DFT results

* CdHgS2 [No. 122]: PET-OMat-S (machine-learned potential) enthalpy of formation -0.38 eV/atom